formula  symmetry  case  theory  ionization potential [eV]
Cs2OsO2Cl4  No. 139  (100) facet, t_film = 3.6 Å  HSE06  6.79
double perovskite Ca2ScSbO6  -  (010) facet, t_film = 8.5 Å  LDA  6.34
AlSiTe  No. 166  2D sheet, 2 ML  r2SCAN+SOC  4.80
MgB2S4  I4/m  (101) surface, 12.3 Å film  r2SCAN  6.40
MgCd2HgTe4  R3m  (11-20) surface, 4.6 Å film  r2SCAN  5.61
CsGeBiBr6  No. 149  (11-20) facet, t_film = 14.5 Å  PBEsol  6.43
ordered Hf0.6Zr0.4S1.6Te0.4  No. 8  2D sheet, 1L  vdW-DF-C09  5.23
SnHfSe3  P21/m  sheet, 2 layers  rVV10  5.04
InGeS3  -  2D sheet  WC  6.33
Cs2PbF6  P-3m1  (11-20) surface, 6.4 Å film  r2SCAN  8.31
plutonium(III) chloride  No. 176  (0001) facet, t_film = 4.2 Å  LDA+U+SOC  7.08
elemental silicon  No. 11  (010) facet, 7.7 Å thick hydrogen-passivated film  r2SCAN+rVV10  5.28
Fr2SnI4  No. 139  (100) facet, t_film = 6.1 Å  MS0  4.76
InGa2As2Sb  Imm2  (100) surface, 6.3 Å film  r2SCAN  4.98
In2AsBi  No. 122  (110) facet, t_film = 9.2 Å  HSE06  4.78
TeSe2  -  2D sheet  HSE12  6.14
Pb2CdO2Cl2  No. 12  2D sheet, 2 ML  LAK  5.97
SrYCuS3  P21/m  (010) surface, 3.9 Å film  r2SCAN+D3(BJ)  4.94
CeSiO4  I41/amd  (110) surface, 4.9 Å film  HSE06  8.35
α-cristobalite beryllium difluoride  No. 92  (001) facet, t_film = 6.6 Å  PBEsol  9.39
ordered In0.8Al0.2P0.4Sb0.6  No. 44  (010) facet, t_film = 6.6 Å  r2SCAN  4.68
SrZn2F6  No. 12  (010) facet, t_film = 8.0 Å  r2SCAN  7.65
BaMg2FeH8  No. 164  (10-10) facet, t_film = 3.9 Å  r2SCAN  3.78
ordered In0.2Al0.8P0.4As0.6  No. 44  (100) facet, t_film = 4.0 Å  MS2  5.29